Simulation summary

1. Al on Si at the coincident-site interface of tetragonal MoSi2 (110) and β Si3N4 (0001), one solute atom per 0.53 nm², matched at 3:1 surface cells, rotated by 29.9°, Si3N4 strained by 3.1% and 2.8%: DFT (PBEsol) (remark: the same calculation in r2SCAN missed its lab check; an idealized interface, with no sites tried inside the Si3N4; the fracture surfaces are metastable; holds only for this coverage, as the guest rebuilds the face; includes a transfer of charge that parted faces wouldn't have) solute-induced change in the work of separation per solute atom in the Rice-Wang model, solute on the Si3N4 side after fracture (negative = embrittling) -0.64 eV
2. restructured form of adsorbate-free C54-TiSi2(001) after adsorbing 15.3 S per nm², removal of one surface atom as Ti(g), 1.57 nm² cell: rev-vdW-DF2//r2SCAN+rVV10 (remark: not checked against measurements; a rebuilt layer, which a real surface needn't reach; an upper bound) energy of removal at the most favourable site found, using surface ligands where any are needed 7.85 eV